First-principles data

formula, symmetry, theory, remark, formation energy [eV/atom]
tetragonal CaPd₂In₇, I4/mmm, rev-vdW-DF2, doubtful: it includes the strain energy of another functional's geometry, -0.36
orthorhombic HfZr₂Ti₃Sn₃, Amm2, PBEsol, -, -0.48
trigonal Cd₃ZnS₂Te₂, P3m1, r²SCAN, -, -0.67
monoclinic Pd₈SbP₂, C2/m, HSE06, doubtful: it includes the strain energy of another functional's geometry, -0.66